First-principles data

[r²SCAN+U shifted to the HSE06 gap] Eu2Co3O8 (C2/m): calculated absorption threshold measured from the band-gap energy = 0.01 eV, absorption threshold for vertical transitions at α = 10 μm⁻¹ = 2.23 eV, direct-transition absorption coefficient α(589 nm) = 0.00 per μm, η_max of an ideal 0.5 μm thick solar cell (direct transitions only) = 17.8 %
[r2SCAN meta-GGA] Ba2Bi2Si4O13 (C2/c): electron effective mass = 3.00 m_e
[r2SCAN meta-GGA] CrRh4CuIn2 (P4/mmm): DOS at the Fermi level = 0.53 per eV per atom
[r²SCAN+rVV10] Sr3As4 (Fdd2): electron effective mass = 0.49 m_e